First-principles data

- single Rh atom adsorbed on the pristine β-Si$_{3}$N$_{4}$(0001) surface: HSE06+D3(BJ)//r2SCAN+rVV10 (remark: the same calculation in r2SCAN+rVV10 missed its lab check on metal adatoms; the surface is metastable, as it has a lower form) adatom adsorption energy, E$_{ads}$ = E(slab+atom) − E(slab) − E(atom) -4.616 eV
- silicon, chlorine interstitial, net spin 0 μB at charge +1 and 1 μB at charge 0: r²SCAN (remark: depends on the cell's size) mass-weighted displacement ΔQ between charge states +1 and 0 0.50 amu^½ Å, maximum atomic displacement between charge states +1 and 0 0.04 Å